formula	symmetry	case	functional	remark	result
hexagonal Sc2Se	P63mc, #186	in the Sc2S lattice	DFT-r2SCAN	-	density of states within about 0.2 eV of the Fermi level 0.896 states/eV per atom
rhombohedral Pb3Cd2S2Te3	R3m, #160	in the Cd2Hg3S2Te3 lattice	DFT-r2SCAN	without LO-TO splitting	top optical phonon 267 cm⁻¹